Simulation summary

Task: estimate the PBE result for Zr2As3PS12 (Pm, #6) (shear strain of +2.25% between the [001] and [010] directions).
Answer: lowest zone-center optical phonon frequency (negative if imaginary) 50.42 cm⁻¹

Task: estimate the SCAN result for YCrO4 (I41/a, #88) (-2% (001) biaxial strain).
Answer: D(E) averaged from about 0.4 eV below to about 0.4 eV above EF 0.234 states/eV per atom, spin polarization around the Fermi energy 99.99 % and max. atomic spin moment ms 0.992 μ_B